Formula; Symmetry; Case; Functional; Result
thallium strontium oxide Tl2Sr3O4; P-3m1, #164; -; HSE; "calculated direct band gap 2.85 eV; bandgap calculated with spin–orbit coupling (SOC) 2.72 eV"
ThGeSe3; P21/m, #11; -; r²SCAN+D4; calculated band gap 0.5 eV
Ni-Al-Sn compound Ni5Al4Sn2; P-3m1, #164; -; r²SCAN; mean atomic volume 14 Å3/atom
copper(I) arsenide(1 1 1) slab; Pm-3m, #221; -; the study of adsorption in HSE06 (starting from r²SCAN's structures); ΔE_S* (HSE06) -0.32 eV
W-Al compound WAl3; C2/m, #12; (1 0 -1) facet; r²SCAN; vacuum work function 4.3 eV
scandium mercury boride Sc7Hg4B12; R-3m, #166; -; r²SCAN; E_f -0.7 eV/atom
Cd2O(CO3); Pnma; -; r²SCAN; magnetization M 0.0 μB/atom
K6Ba2SrTe6; R-3; -; r²SCAN+rVV10; calculated direct band gap 2.70 eV